- a-HfO2 slab with 6.7 surface OH per nm², dichlorobis(cyclopentadienyl)hafnium adsorbed on a full inhibitor layer of bis(dimethylamino)dimethylsilane (bound by SiMe2(NMe2)2 + H* → SiC4H12N* + C2H7N; 1.7 per nm²), cell footprint 1.19 nm²: transition-state theory on r²SCAN+rVV10 (remark: not checked against measurements; one patch of a glass that a learned potential made; with estimated vibrations) Arrhenius activation energy of molecular desorption (250 °C) 0.55 eV, log10 of the prefactor of molecular desorption in s⁻¹ (250 °C) 17.6, log10 of the rate constant of molecular desorption in s⁻¹ (150 °C) 11.0, log10 of the rate constant of molecular desorption in s⁻¹ (250 °C) 12.3
- methylated a-SiO2 (SiOCH model) with 2.8 Si-CH3 and 1.4 OH per nm², bis(cyclopentadienyl)ruthenium adsorbed on a full inhibitor layer of acetic acid (bound by AcOH + OH* → C2H3O2* + H2O; 0.7 per nm²), cell footprint 1.45 nm²: transition-state theory on rev-vdW-DF2//r²SCAN+rVV10 (remark: not checked against measurements; one patch of a glass that a learned potential made; the slab may have a lower form; with estimated vibrations) Arrhenius activation energy of molecular desorption (250 °C) 0.39 eV, log10 of the rate constant of molecular desorption in s⁻¹ (150 °C) 11.6, log10 of the rate constant of molecular desorption in s⁻¹ (250 °C) 12.5, log10 of the rate constant of molecular desorption in s⁻¹ (350 °C) 13.1
- clean (111) facet of Cu, bis(hexafluoroacetylacetonato)copper adsorbed, cell footprint 1.48 nm²: transition-state theory on r²SCAN+rVV10 (remark: a lower, reacted state exists; the adsorbed molecule has a nearly broken bond) Arrhenius activation energy of molecular desorption (250 °C) 1.87 eV, log10 of the prefactor of molecular desorption in s⁻¹ (250 °C) 16.6, log10 of the rate constant of molecular desorption in s⁻¹ (150 °C) -5.7, log10 of the rate constant of molecular desorption in s⁻¹ (250 °C) -1.5, log10 of the rate constant of molecular desorption in s⁻¹ (350 °C) 1.4, log10 of the rate constant of molecular desorption in s⁻¹ (450 °C) 3.5
- clean (110) facet of Mo, bis(cyclopentadienyl)dihydridomolybdenum adsorbed on a full inhibitor layer of aniline (bound by aniline → C6H6N* + ½ H2; 2.6 per nm²), less one molecule per cell,, cell footprint 1.54 nm²: transition-state theory on rev-vdW-DF2//r²SCAN+rVV10 (remark: not checked against measurements; with estimated vibrations) Arrhenius activation energy of molecular desorption (250 °C) 2.10 eV, log10 of the rate constant of molecular desorption in s⁻¹ (150 °C) -6.6, log10 of the rate constant of molecular desorption in s⁻¹ (250 °C) -1.8, log10 of the rate constant of molecular desorption in s⁻¹ (350 °C) 1.5